Task: estimate the DFT-PBEsol result for EuTl3 in Pm-3m.
Answer: plasma energy (carriers by spin, each) 4.0 eV, states at Fermi level (carriers by spin, each) 0.37 per eV per atom, electron phonon coupling lambda (carriers by spin, each) 0.47 and transport electron phonon coupling (carriers by spin, each) 0.51

Q: What does r²SCAN+rVV10 give for Rb6Au2OBr2 in C2/m?
A: The field gradient Vzz (Au) is -2.56 ×10²¹ V/m², the field gradient's asymmetry (Au) is 0.03, the quadrupole coupling size (Au) is 33.9 MHz and the highest NQR line (Au) is 17.0 MHz.